Calculated properties

Crystal  Case  Method  Remark  Segregation energy from its most stable site in bulk Cu (negative if bound) [eV]
silver diffusion along the CSL heterointerface of Cu(111) and O-terminated low-quartz SiO₂(0001)  matched at 4:1 surface cells, rotated by 0°, SiO2 strained by 2.8% and 2.8%  RPBE  the same calculation in r2SCAN missed its lab check; an idealized interface  -0.23